DFT results

Rb₂Mg₂S₃ (C2/m), neutral Mg vacancy defect
functional: r2SCAN meta-GGA
change in net magnetic moment per vacancy: 0.00 μ_B

ditin trioxide (P2₁/c), neutral O vacancy defect
functional: HSE06 hybrid DFT
change in net magnetic moment per vacancy: 0.00 μ_B

Y₂Co₇ (R3̄m), neutral Y vacancy defect
functional: r2SCAN meta-GGA
change in net magnetic moment per vacancy: 1.95 μ_B

CsBi₄Se₇ (C2/m), neutral Se vacancy defect
functional: r2SCAN+rVV10
change in net magnetic moment per vacancy: 0.00 μ_B

PbZrO₄ (P2/c), neutral Zr vacancy defect
functional: r2SCAN meta-GGA
change in net magnetic moment per vacancy: 2 μ_B

LaCuSbO (P4/nmm), neutral O vacancy
functional: r2SCAN meta-GGA
change in net magnetic moment per vacancy: 0.00 μ_B

Ho₃GaSe₂ (Immm), neutral Se vacancy defect
functional: r2SCAN meta-GGA
remark: 4f moments left out
change in net magnetic moment per vacancy: 0.00 μ_B

Ca2GaPN4 (Pmn21), neutral N vacancy
functional: r2SCAN meta-GGA
change in net magnetic moment per vacancy: 1 μ_B